| compound | space group | system | functional | result |
|---|---|---|---|---|
| YAgO2 | P63/mmc | at 4 GPa | LDA | cell volume per atom 15.1 Å3/atom |
| Ag₂Sc₂S₃Se | No. 5 | biaxial ε_∥ = -2%, (001) plane | PET-OMAD-S (machine-learned potential) | cell volume per atom 23.7 Å3/atom |
| CaHfF₆ | No. 225 | - | SCAN+rVV10 | computed energy gap 8.08 eV |
| TlInCl3 | R3 | - | WC | electron effective mass m* 0.49 mₑ |